When Ga4RhSc5 (space group No. 123) is calculated with GAM (remark: doubtful: it includes the strain energy of another functional's geometry), the formation energy is -0.7 eV per atom. When Cl6SrTh (space group No. 148) is calculated with PET-OMat-S+D3(BJ) (machine-learned potential), the formation energy is -2.6 eV per atom. We ran rev-vdW-DF2 on Hf2TeS3Cl4 (space group Cm) and found that its formation energy is -1.5 eV per atom. We ran PET-OMat-S (machine-learned potential) on TiAl12 (space group Im-3) and found that its formation energy is -0.1 eV per atom. We ran PET-OMat-S (machine-learned potential) on CS3Y4 (space group No. 139) and found that its formation energy is -1.7 eV per atom. When Co6Ge2Si (space group No. 189) is calculated with optB88-vdW (remark: doubtful: it includes the strain energy of another functional's geometry), the formation energy is -0.1 eV per atom. We ran MACE-MPA-0 (machine-learned potential) on BaCaO6ScTa (space group No. 216) and found that its formation energy is -3.3 eV per atom. We ran optB86b-vdW on AlBaCuSi2 (space group No. 119) (remark: doubtful: it includes the strain energy of another functional's geometry) and found that its formation energy is -0.3 eV per atom. In the lab, As2O3 (monoclinic, P21/c) shows a formation enthalpy of -653 kJ/mol (298 K). When As2O3 (space group No. 4) is calculated with r²SCAN+D3(BJ)-ATM, the formation energy is -1.3 eV per atom. When Cd7HgSe7Te (space group No. 156) is calculated with MACE-MPA-0 (machine-learned potential), the formation energy is -0.6 eV per atom. When Y3Co (space group Pnma) is calculated with BEEF-vdW (remark: doubtful: it includes the strain energy of another functional's geometry), the formation energy is -0.1 eV per atom. When Cd7S2Se4Te2Zn (space group No. 44) is calculated with HSE, the formation energy is -0.7 eV per atom.